| Crystal | System | Functional | Remark | Product energy relative to the separated reactants [eV] |
|---|---|---|---|---|
| adsorbate-free (1$\bar{1}$02) surface of alpha-phase Al$_2$O$_3$ | etch step *AlF + HF(g) → *AlF-F + H (on 1 O), where F is shared with Al (HF splitting its H-F bond; once the site has reacted with 1 HF), supercell cross-section 1.22 nm² | r2SCAN+rVV10 | not checked against measurements | -1.18 |